Computed values

With r2SCAN+rVV10//rev-vdW-DF2, we obtain for the splitting of surface-bound BH into adsorbed boron and hydrogen atoms on Rh(100) (remark: not checked against measurements) a ΔE_rxn (species adsorbed separately) of -0.41 eV.

With optB88-vdW//rev-vdW-DF2, we obtain for Al(C2H5)2* + NiCl2* → Al(C2H5)2Cl* + NiCl* on NiAl(100) (Al termination) (remark: this method puts whole depositions too far uphill) a ΔE_rxn (species adsorbed separately) of 0.04 eV.

With rev-vdW-DF2, we obtain for CH3OH* → CH3* + OH* over Ru(0001) precovered with 1,3-cyclohexadiene at 1.9 nm⁻² (1.59 nm² cell, chd: 1,3-cyclohexadiene) (remark: not checked against measurements) a ΔE_rxn (species adsorbed separately) of -0.89 eV.

Calculations on the step from cyclo[CCCHCH(O)CHCH]* and O* (initial state) to cyclo[CCCHCCH(O)CH]* and OH* (final state) on the Ir(100) facet with rev-vdW-DF2 (remark: not checked against measurements) yield a ΔE_rxn (species adsorbed separately) of 0.91 eV.